First-principles data

| Formula | Space group | Case | Theory | Remark | Formation enthalpy [eV/atom] |
|---|---|---|---|---|---|
| CdMg$_{2}$CaTe$_{3}$Se | Immm, #71 | - | PET-MAD-S 1.6 (machine-learned potential) | - | -1.14 |
| Te$_{2}$Se | R3m, #160 | atomically thin sheet, number of layers: 1 | MACE-MPA-0+D3(BJ) (machine-learned potential) | - | 0.18 |
| SnTiNb$_{2}$S$_{4}$Se$_{4}$ | C2/m, #12 | - | DFT-LDA | - | -0.90 |
| Cd$_{2}$Th | P6/mmm, #191 | - | rev-vdW-DF2 | doubtful: it includes the strain energy of another functional's geometry | -0.20 |
| AlGaInScAs$_{4}$ | Pm, #6 | - | DFT-LDA | doubtful: it includes the strain energy of another functional's geometry | -0.40 |
| Ir$_{2}$V$_{5}$Zr | P$\bar{4}$m2, #115 | - | PET-MAD-S 1.6 (machine-learned potential) | - | -0.43 |
| AgNi$_{2}$Sc | P4/mmm, #123 | - | DFT (PBEsol) | - | -0.30 |
| InCo$_{2}$Hf$_{2}$ | P4/mbm, #127 | - | DFT (PBEsol) | - | -0.38 |
| Cu$_{3}$Y$_{3}$CdMg$_{2}$ | Amm2, #38 | - | OFR2 | - | -0.26 |
| CoNbP | P$\bar{6}$2m, #189 | - | DFT (PBEsol) | - | -0.94 |
| L12 TiIr3 | Pm-3m | - | OFR2 | - | -0.75 |
| BiCa$_{4}$AsO | Cmcm, #63 | - | DFT (PBEsol) | - | -1.65 |
| AlHgCdAgTe$_{4}$ | I$\bar{4}$, #82 | - | DFT-LDA | - | -0.28 |
| Ni$_{3}$Pd$_{2}$Co$_{2}$ | R3m, #160 | - | MACE-MPA-0 (machine-learned potential) | - | 0.08 |
| InSb2Se | R3m | sheet, 1 layer | HSE06+D3(BJ) | doubtful: it includes the strain energy of another functional's geometry | -0.03 |
| Al$_{2}$Ta$_{3}$C | P4$_{1}$32, #213 | - | WC | doubtful: it includes the strain energy of another functional's geometry | -0.48 |